Computed values

HSE06 predicts that VWO4 [Pbcn, no. 60] (remark: not the ground state) has a calculated band gap of 0.00 eV.

HSE06 gives a (001) film of HfZrCuSi4 (about 7 Å thick (on the ordered crystal's own axes)) a calculated band gap of 0.00 eV.

HSE06+D3(BJ) gives Pt2SnTaSe8 [Pm, no. 6] a calculated band gap of 0.00 eV.

HSE06 gives the (10-10) surface of Hf2AsP [R-3m] (5.3 Å film) a calculated band gap of 0.00 eV.

HSE06 predicts that Au3Rh2Y3(10-10) surface [P-62m, no. 189] (film thickness 6.2 Å) has a calculated band gap of 0.00 eV.

HISS+SOC gives SnLa2Se5(1 0 0) surface [Pbam, no. 55] (film thickness 8.1 Å) a calculated band gap of 1.23 eV. As measured, bulk SnLa2Se5 (phase not stated) has an optical gap of 1.65 eV.

WC gives ZnCaSi2N4 [I-4, no. 82] a calculated band gap of 2.71 eV.

PBEsol+D3(BJ) gives Al4Zn4Mg5(1 0 1) surface [I4/m, no. 87] (film thickness 11.3 Å) a calculated band gap of 0.00 eV.

PBEsol gives Sn3P4(11-20) surface [R-3m, no. 166] (film thickness 10.2 Å) a calculated band gap of 0.00 eV.

r2SCAN predicts that AlCdSbS(11-20) surface [R3m, no. 160] (film thickness 4.3 Å) has a calculated band gap of 2.56 eV.

HSEsol predicts that AuMn3Ta2 [P63/mmc, no. 194] has a calculated band gap of 0.00 eV.

HISS predicts that CuPdHf(1 1 0) surface [I4mm, no. 107] (film thickness 7.1 Å) has a calculated band gap of 0.00 eV.

HSE06 gives GaBa(1 0 0) surface [I4/mmm, no. 139] (film thickness 7.3 Å) a calculated band gap of 0.00 eV.

HSE06 predicts that Sn3Ge2Si(0 1 0) surface [Cm, no. 8] (H-capped slab of thickness 4.3 Å) has a calculated band gap of 2.44 eV.

PBEsol gives NbTiSi [P-62m, no. 189] a calculated band gap of 0.00 eV.

HSE06 gives GaZr3Hf3Sb2(10-10) surface [P-62m, no. 189] (film thickness 13.0 Å) a calculated band gap of 0.00 eV.